Calculated properties

DFT-PBEsol gives Cd4TeSe2S (space group Cm) a formation energy of -0.51 eV per atom.
DFT-PBEsol predicts that Ba5Sr2 (space group No. 166) has a formation energy of 0.00 eV per atom.
WC gives Cu5NiSe8 (space group F-43m) (remark: doubtful: it includes the strain energy of another functional's geometry) a formation energy of 0.01 eV per atom.
DFT-PBEsol gives Pt4Bi3SbSe4 (space group No. 8) a formation energy of -0.36 eV per atom.
SevenNet-0 (machine-learned potential) gives Mg5CdSSe5 (space group No. 157) a formation energy of -1.17 eV per atom.
PET-OMat-S (machine-learned potential) predicts that CsTl2NbTe3Se (space group No. 8) has a formation energy of -0.59 eV per atom.
WC predicts that CuPd4O8 (space group No. 160) (remark: doubtful: it includes the strain energy of another functional's geometry) has a formation energy of -0.30 eV per atom.
SevenNet-l3i5 (machine-learned potential) predicts that Ni2Fe2Co2Pd (space group No. 6) has a formation energy of 0.07 eV per atom.
DFT-PBEsol predicts that Pt8Pd (space group No. 139) has a formation energy of -0.01 eV per atom.
DFT-HSE06 gives W2Si (space group No. 162) (remark: doubtful: it includes the strain energy of another functional's geometry) a formation energy of 0.63 eV per atom.
BEEF-vdW predicts that Ti2FePtSb2 (space group No. 122) (remark: doubtful: it includes the strain energy of another functional's geometry) has a formation energy of -0.58 eV per atom.
SCAN predicts that AgIn5Se8 (space group No. 111) (remark: doubtful: it includes the strain energy of another functional's geometry) has a formation energy of -0.59 eV per atom.